Calculated properties

TaSSe, substitutional arsenic on the sulfur site in a sheet, substitution level 1/12 by DFT (LDA) => theoretical energy of the lowest unoccupied state relative to the highest occupied state 0.000 eV
orthorhombic In$_2$AlBAs$_4$ (Amm2), substitutional silicon on the boron site, substitution level 1/4 by HSEsol (remark: doubtful: a missing or small moment may come from starting with too little spin, or none) => theoretical energy of the lowest unoccupied state relative to the highest occupied state 0.000 eV, cell spin magnetic moment 0.000 Bohr magnetons, maximum site-projected spin moment 0.000 Bohr magnetons
trigonal W$_2$Mo$_2$S$_3$Te$_5$ (P3m1), substitutional antimony on the sulfur site (site 3 of 3), substitution level 1/12 by vdW-DF2 (remark: doubtful: the moment doesn't fit the electron count, so bands are partly filled on this k-mesh) => theoretical energy of the lowest unoccupied state relative to the highest occupied state 0.000 eV
stannite Cu$_2$HgSiTe$_4$ (I$\bar{4}$2m), substitutional ruthenium on the mercury site, substitution level 1/4 by DFT (LDA) => theoretical energy of the lowest unoccupied state relative to the highest occupied state 0.000 eV